Computed values

layered perovskite distrontium ruthenate
functional: GGA-PBE
net spin moment: 0.04 μB per atom

tetragonal CdInTeSe [No. 123], +3% uniaxial strain parallel to [110]
functional: PBE+rVV10L
average DOS within approximately ±0.2 eV of the Fermi level: 0.228 states/eV per atom
mean magnitude of the group velocity on the Fermi surface: 11.21 10⁵ m/s

BiScSe2Te, free-standing 2D crystal
functional: HSE
calculated minimum direct energy gap: 1.772 eV

orthorhombic MnPBr [No. 29], non-spin-polarized
functional: GGA-PBEsol
remark: doubtful: it includes the strain energy of another functional's geometry
ΔE vs. FM start: 234.7 meV per Mn atom